Calculated properties

ZrGeTe3Se (Cmc21); r²SCAN+rVV10; ρ<sub>calc</sub> 5.94 g/cm3; energy above the convex hull of competing phases 6 meV per atom; energy of cohesion 4.07 eV per atom
lithium uranium oxide Li<sub>3</sub>UO<sub>4</sub> (Pm-3m); r²SCAN+U; ρ<sub>calc</sub> 6.65 g/cm3; energy above the convex hull of competing phases 257 meV per atom
caesium hydroxide (CsOH) (Pnma); r2SCAN meta-GGA; ρ<sub>calc</sub> 4.47 g/cm3; energy above the convex hull of competing phases -166 meV per atom; energy of cohesion 3.36 eV per atom
CaY<sub>2</sub>Co<sub>2</sub> intermetallic (R-3m); DFT (PBEsol); ρ<sub>calc</sub> 4.38 g/cm3; DOS at the Fermi level 1.15 per eV per atom
Li<sub>2</sub>SeCl<sub>6</sub> (P-31m); r2SCAN meta-GGA; ρ<sub>calc</sub> 2.67 g/cm3; energy above the convex hull of competing phases 105 meV per atom; energy of cohesion 2.56 eV per atom
MgRh3Al2 (P-3m1); r2SCAN meta-GGA; ρ<sub>calc</sub> 7.87 g/cm3; energy above the convex hull of competing phases -6 meV per atom; DOS at the Fermi level 0.19 per eV per atom
yttrium iridium germanide Y<sub>2</sub>IrGe<sub>2</sub> (C2/m); r²SCAN+rVV10; ρ<sub>calc</sub> 8.35 g/cm3; energy above the convex hull of competing phases -8 meV per atom; energy of cohesion 5.91 eV per atom; DOS at the Fermi level 0.38 per eV per atom
La<sub>3</sub>Th intermetallic (I4/mcm); r²SCAN+rVV10; ρ<sub>calc</sub> 7.87 g/cm3; energy of cohesion 4.71 eV per atom